Simulation summary

crystal & symmetry & system & functional & remark & vacancy trapping energy of interstitial fluorine neglecting zero-point energy (positive when trapping is favorable) [eV] & interstitial F–vacancy binding energy including zero-point energy (positive = attractive) [eV] \\
\hline
hexagonal Ta$_{2}$AlC & #194 & F trapped at a vacancy of C, F coordinated by 3 Ta and 3 Al & DFT-r2SCAN & not checked against measurements; a site further from the vacancy may bind it more & -0.87 & -0.90 \\